trigonal AgGaS2 (silver gallium disulfide) [No. 156] ([11-20] axis strained uniaxially by -1.5%) was studied in PET-OMat-S (machine-learned potential), where its strain-induced change in total energy equals -8.846 meV atom⁻¹ and its σ (uniaxial, tension positive) equals 1.914 GPa.

A15 vanadium-gallium [No. 223] (ferromagnetically ordered) was studied in DFT-LDA (remark: doubtful: it includes the strain energy of another functional's geometry), where its formation energy from the elements equals -0.2 eV/atom.

Within DFT (PBEsol), orthorhombic Rh2TaB4 [No. 71] (at the lattice parameters of TaCo2B4) is found to have a Debye temperature from elastic constants of 743.9 K.

Within SOGGA, tetragonal Ta4C5 [No. 87] (remark: doubtful: it includes the strain energy of another functional's geometry) is found to have a formation energy from the elements of -0.1 eV/atom.